Calculated properties

triclinic In2Al2AsSb3 (P1), neutral As antisite on the Sb site (next to 3 Al and 1 In), 32 atoms per supercell, pure elements as reference by r²SCAN -> defect formation enthalpy ΔH_f -0.46 eV
rhombohedral Hf2Al2Si2C5 (R3m), neutral Al antisite on the Hf site (6-fold site), 44 atoms per supercell, pure elements as reference by HSE06 (remark: doubtful: it includes the strain energy of another functional's geometry) -> defect formation enthalpy ΔH_f 2.97 eV
rhombohedral V2ZnN (R-3m), neutral Zn vacancy defect, 28 atoms per supercell, pure elements as reference by HSE06 (remark: doubtful: it includes the strain energy of another functional's geometry) -> defect formation enthalpy ΔH_f 2.02 eV
orthorhombic Bi3TaO7 (C222_1), neutral Ta vacancy defect, 44 atoms per supercell, pure elements as reference by HSE06 (remark: doubtful: it includes the strain energy of another functional's geometry) -> defect formation enthalpy ΔH_f 14.34 eV
tetragonal Nb5Pt4Cu (P4/mmm), neutral Nb antisite on the Pt site (site 1 of 2), 40 atoms per supercell, pure elements as reference by PBEsol (remark: doubtful) -> defect formation enthalpy ΔH_f 2.35 eV
orthorhombic TaIrSi (Pnma), neutral Si vacancy defect, 24 atoms per supercell, pure elements as reference by r²SCAN -> defect formation enthalpy ΔH_f 3.52 eV
tetragonal LaAu2Zn2 (I4/mmm), neutral La vacancy defect, 25 atoms per supercell, pure elements as reference by r2SCAN-L (remark: doubtful: it includes the strain energy of another functional's geometry) -> defect formation enthalpy ΔH_f 3.31 eV
monoclinic Mg2RhAl4Ge2 (C2/m), neutral Ge vacancy defect, 36 atoms per supercell, pure elements as reference by MS-PBEl (remark: doubtful: it includes the strain energy of another functional's geometry) -> defect formation enthalpy ΔH_f 1.53 eV
Cd2SnSi2O8 (C2/m), neutral O interstitial, 26-atom cell, from the pure elements by r²SCAN -> defect formation enthalpy ΔH_f 1.24 eV
YTa2N4 (Cmcm), neutral Y vacancy, 42-atom cell, from the pure elements by BLYP (remark: doubtful: it includes the strain energy of another functional's geometry) -> defect formation enthalpy ΔH_f 3.46 eV
Mo2SSe2Te (R3m), neutral S-on-Te antisite, 24-atom cell, from the pure elements by r²SCAN (remark: doubtful: it includes the strain energy of another functional's geometry) -> defect formation enthalpy ΔH_f -1.44 eV
rhombohedral BaCu4As2 (R-3m), neutral As vacancy defect, 28 atoms per supercell, pure elements as reference by r²SCAN (remark: doubtful: it includes the strain energy of another functional's geometry) -> defect formation enthalpy ΔH_f 1.90 eV